Calculated properties

1. Mg3GeN in Pm-3m: WC formation energy per atom -0.58 eV per atom
2. Al6SbAsTe4 in C2/m: BEEF-vdW formation energy per atom -0.13 eV per atom
3. Nb4Si3GeTe4 in I-42m: rVV10 formation energy per atom -0.36 eV per atom
4. LaAgGa2Al in I-4m2: DFT-PBEsol formation energy per atom -0.55 eV per atom